Computed values

r2SCAN with the coupling to phonons gives Nb3AlC2 (P63/mmc) an electronic specific heat coefficient γ calculated with r2SCAN of 5.11 mJ/(mol K²).

DFT (r2SCAN) predicts that Ta5NbC6 (C2/m, monoclinic) has an average interband ε2 from 800 to 2500 nm of 17.4, a volume-normalized absorption cross-section of a small spherical particle in water, averaged over λ = 700–1350 nm of 3.6 μm² per μm³ and a volume-normalized absorption cross-section of a small spherical particle in water, averaged over λ = 400–700 nm of 27.8 μm² per μm³.